First-principles data

SrCaAuSb (F$\bar{4}$3m) (uniaxially strained by +0.75% along [100]) was studied in DFT-PBEsol, where its lowest optical phonon at the zone centre (negative if imaginary) equals 41.90 cm⁻¹.